Simulation summary

According to HSE06-D3(BJ)//r²SCAN+rVV10, the etch step (*Si)SiI3 + H2O(g) → *SiH + SiI3(OH)(g) (H2O breaking the last Si-Si back bond) on Si(111), with one H on each top Si atom (1.15 nm² cell) (remark: its k-points omit Γ, so the gap may be too wide) has a lowest unoccupied energy level of the slab relative to vacuum after the reaction step and removal of any gaseous product of -3.42 eV. According to HSE06-D3(BJ)//r²SCAN+rVV10, the reaction O-H* + Si2H6 → O-SiH2(SiH3)* + H2 (first ligand exchange) on amorphous SiO2 with 4.1 OH per nm² (1.45 nm² cell) (remark: one patch of a glass that a learned potential made) has a slab LUMO energy relative to vacuum after the reaction step (any gaseous product removed) of -1.70 eV. According to HSE06-D3(BJ)//r²SCAN+rVV10, the etch step (*N)2(*NH)Si(OH) + HCl(g) → (*N)2(*NH)SiCl + H2O(g) (HCl replacing OH) on β-Si₃N₄(0001) (OH: 6.0 nm⁻², NH: 6.0 nm⁻²) (1.50 nm² supercell) (remark: one edge is a state of the slab's back; the surface is metastable, as it has a lower form) has a lowest unoccupied energy level of the slab relative to vacuum after the reaction step and removal of any gaseous product of -2.20 eV. At the HSE06-D3(BJ)//r²SCAN+rVV10 level, the etch step (*Ge)(*GeH)(*Si)Si(OH) + HF(g) + H2O(g) → (*GeH)(*Si)SiF(OH) + *GeH + H2O(g) (HF breaking the Si-Ge back bond, with H2O as the proton's relay) on Si₀.₅Ge₀.₅(100) with each Si–Ge dimer capped by OH at Si and H at Ge, alternating sides along the row (reacting Si initially bonded to O (1.66 Å), Si (2.36 Å), Ge (2.39 Å) and Ge (2.47 Å), breaking the 2.39 Å bond, cell area 1.22 nm²) (remark: its k-points omit Γ, so the gap may be too wide; one random arrangement of the alloy) shows a lowest unoccupied energy level of the slab relative to vacuum after the reaction step and removal of any gaseous product of -3.08 eV.